DFT results

Task: estimate the DFT-r2SCAN result for Ti4TaBi (space group P-1, No. 2).
Answer: closest Ti–Ta contact distance 2.69 Å, distance between nearest titanium atoms 2.70 Å and closest Ti–Bi contact distance 2.88 Å